Comparing methods with experiment: lattice constant a

LuB4 (P4/mbm). Calculations give 7.02 Å with DFT-r2SCAN. Experiment gives 6.98 Å (tetragonal).

B2 CoGa (Pm-3m). Calculations give 2.883 Å with DFT-PBE, 2.84 Å with DFT-PBEsol and 2.844 Å with DFT-r2SCAN. Measurements give 2.88 Å (CsCl type).

wurtzite CdSe (P63mc). Calculations give 4.307 Å with DFT-PBEsol, 4.383 Å with DFT-PBE, 4.343 Å with DFT-r2SCAN, 4.348 Å with DFT-HSE06 and 4.253 Å with DFT (LDA). Experiment gives 4.3 Å (wurtzite) and 6.05 Å.

NdCuAl (P-62m). Calculations give 7.002 Å with DFT-PBEsol. Experiment gives 7.169 Å (Fe2P type).